Sr4SnTe5 [I4/mmm], +1.5% uniaxial strain along [001] | PBEsol | lowest Γ-point phonon frequency excluding acoustic modes (imaginary reported as negative): -52.06 cm⁻¹
W2TiMoSe8 [Pmm2] | GFN1-xTB (tight binding) (remark: doubtful: it relaxed to a cell whose proportions differ from the given one's by over 8%) | lowest Γ-point phonon frequency excluding acoustic modes (imaginary reported as negative): 15.57 cm⁻¹
half-Heusler HfPtGe [F-43m], +1.2% uniaxial strain along [001] | r2SCAN | lowest Γ-point phonon frequency excluding acoustic modes (imaginary reported as negative): 167.7 cm⁻¹ | average κ_L at 300 K: 17.69 W/m·K | phonon thermal conductivity κ_ph in the plane normal to c at 300 K: 17.72 W/m·K | c-axis lattice thermal conductivity at 300 K: 17.62 W/m·K | κ_l,avg (300 K, no isotope scattering): 18.26 W/m·K
C4Te6 [P21/c] | rVV10 | lowest Γ-point phonon frequency excluding acoustic modes (imaginary reported as negative): 27.02 cm⁻¹